First-principles data

gaseous CoCp(N2)⁺, quartet, cation of: (cyclopentadienyl)(dinitrogen)cobalt | ωB97M-V//ωB97X-D3(BJ) (remark: the doublet is spin-contaminated, so the true gap may differ much) | electronic energy difference E(doublet) − E(quartet) 0.34 eV
monoclinic HfO2 (P21/c), C on O's site next to N on O's site, charge 0, spin 1/2, on the O site with 4 Hf at a mean 2.20 Å and the O site with 3 Hf at a mean 2.08 Å, about C1 symmetry, nucleus: Hf with 6 O at 2.05 to 2.25 Å and 1 N at 2.55 Å, 3.87 Å from the atom with the most spin | PBEsol on HSE06 geometries (remark: this charge is never the stable one; the isotropic part lacks core polarization) | A_iso(¹⁷⁷Hf) 12.3 MHz | ¹⁷⁷Hf dipolar HFC A_dip (A∥ = A_iso + 2A_dip) 1.68 MHz